First-principles data

Within SevenNet-0 (machine-learned potential), Co₄GeSi₃ (space group No. 146) ((0001) in-plane biaxial strain of -0.75%) is found to have an energy relative to the unstrained cell of 1.258 meV/atom and a mean in-plane stress, positive in tension of -2.388 GPa.
CrTiCN (space group No. 160) ((0001) in-plane biaxial strain of +1%) was studied in PET-OMat-S (machine-learned potential) (remark: not the ground state), where its energy relative to the unstrained cell equals 2.780 meV/atom and its mean in-plane stress, positive in tension equals 4.789 GPa.
W₂MoSi₆ (space group No. 21) (+2.4% (100) biaxial strain, out-of-plane dimension fixed) was studied in PBE, where its energy relative to the unstrained cell equals 24.91 meV/atom and its mean in-plane stress, positive in tension equals 11.58 GPa.
W₃MoO₁₂ (space group No. 75) (+1% uniaxial strain parallel to [001]) was studied in PBEsol, where its energy relative to the unstrained cell equals 0.555 meV/atom and its uniaxial stress, positive in tension equals 1.526 GPa.
Within PBEsol, Ga2AlN3 (space group P3m1) (+0.8% biaxial strain in the (10-10) plane) is found to have an energy relative to the unstrained cell of 1.643 meV/atom and a mean in-plane stress, positive in tension of 3.082 GPa.
A 2D form of CuO (in-plane uniaxial ε = +2.4%, ⊥ shortest lattice translation, other dimensions kept constant) was studied in MACE-MPA-0 (machine-learned potential) (remark: doubtful), where its energy relative to the unstrained cell equals 6.742 meV/atom and its uniaxial stress, positive in tension equals 2.270 N/m.
MgSn₅O₆ (space group No. 99) ((001) in-plane biaxial strain of +0.8%) was studied in SevenNet-0+D3(BJ) (machine-learned potential), where its energy relative to the unstrained cell equals 1.020 meV/atom and its mean in-plane stress, positive in tension equals 1.156 GPa.
A-type La₂O₃ (+2.25% (0001) biaxial strain, out-of-plane dimension fixed) was studied in PBEsol, where its energy relative to the unstrained cell equals 15.72 meV/atom and its mean in-plane stress, positive in tension equals 6.922 GPa.